{"compound": "monoclinic HfO₂", "space_group": "P2₁/c, No. 14", "system": "La_Hf defect, in the q = -1 charge state", "method": "PBEsol", "dNN(La–O) [angstrom]": 2.21, "spring constant for stretching between lanthanum and the closest oxygen atom [eV/Å²]": 8.2, "d(La–O) for the 2nd closest O atom [angstrom]": 2.24, "radial La–O force constant kr (2nd closest neighbouring O atom) [eV/Å²]": 6.8, "3rd shortest La–O interatomic distance [angstrom]": 2.29, "La–O bond-stretching force constant k (3rd closest O atom) [eV/Å²]": 6.6}
{"compound": "ZnInGaO4", "space_group": "R3m", "system": "La on Ga's site, ordered model, neutral", "method": "PBEsol", "remark": "its small supercell probably lowers the symmetry", "La–O distance to the 3 nearest O neighbors [angstrom]": 2.22, "radial force constant kr between La and each of its 3 nearest O neighbours [eV/Å²]": 9.8, "La–O distance (4th to 5th nearest O atoms) [angstrom]": 2.29, "bond-stretching force constant k between La and its 4th through 5th closest O atoms [eV/Å²]": 6.1}